Q: What does r2SCAN give for MgTlO6Br (P-31m)?
A: The relative energy vs. P312 ordering is 385.4 meV atom⁻¹.

Q: What does PET-OMAD-S (machine-learned potential) give for ordered In0.5Al0.5As (P3m1, #156)?
A: The volume is 25.5 Å^3/atom.

Task: estimate the PBEsol+SOC result for CoNi5 (P2/m, #10).
Answer: electronic DOS in a window of about ±0.2 eV centered on the Fermi energy 1.383 states/eV per atom, max. atomic spin moment m_s 1.688 μB and maximum absolute m_orb over all atomic sites 0.071 μB

Task: estimate the HSE06 result for LaPdGa2Si (I4mm, #107).
Answer: electronic DOS in a window of about ±0.2 eV centered on the Fermi energy 0.252 states/eV per atom

Q: What does HSE06 give for Na4CdAs2 (R-3m, #166)?
A: The bulk modulus K is 22 GPa.

Task: estimate the rVV10 result for C5H4N2O3S2 (P-1, #2).
Answer: computed E_gap 2.04 eV

Task: estimate the LAK result for ordered ZnTe0.5Se0.5 (P-4m2, #115).
Answer: formation energy -0.74 eV/atom

Q: What does optB88-vdW give for W2Mo2NbCrC6 (Cm, #8) (biaxially strained by -1.2% in the (001) plane)?
A: The computed E_gap is 0.00 eV.

Task: estimate the HISS+SOC result for CuAuBi2Te6 (Cm, #8) (+1.6% axial strain in the [001] direction) (remark: doubtful: the gap is so narrow that the bands may be crossed or inverted).
Answer: computed direct band gap 0.148 eV

Q: What does PBEsol give for BeSnPAs (I2_12_12_1, #24)?
A: The computed direct band gap is 0.775 eV.

Q: What does r2SCAN give for Hf5As4 (I4/m, #87)?
A: The electronic DOS in a window of about ±0.2 eV centered on the Fermi energy is 0.533 states/eV per atom.

Task: estimate the HSE06 result for ordered Sc0.625Ga0.375N (Cmm2, #35).
Answer: volume 10.7 Å^3/atom

Task: estimate the r²SCAN+SOC result for In4NAs3 (P3m1, #156) (with the lattice vectors of In4NP3).
Answer: electronic DOS in a window of about ±0.2 eV centered on the Fermi energy 0.060 states/eV per atom

Task: estimate the PBEsol result for Fe2Co (P-3m1, #164).
Answer: electronic DOS in a window of about ±0.2 eV centered on the Fermi energy 0.710 states/eV per atom, average v_F 3.877 10⁵ m/s, spin polarization near E_F -44.29 %, max. atomic spin moment m_s 2.500 μB, spin-orbit-induced magnetic anisotropy energy (positive for an easy axis) 0.075 meV atom⁻¹ and MAE density (easy axis if positive) 1.094 MJ/m³

Task: estimate the rev-vdW-DF2 result for CTe2 (Pa-3, #205).
Answer: polycrystalline shear modulus in the Voigt-Reuss-Hill approximation 3.13 GPa, Hill-averaged Young's modulus 8.30 GPa, C11 11.67 GPa, C12 6.11 GPa, C44 3.39 GPa and Poisson's ratio (Hill) 0.326

Task: estimate the PBEsol result for Co6NiTi2Si2 (P3m1, #156).
Answer: formation energy -0.38 eV/atom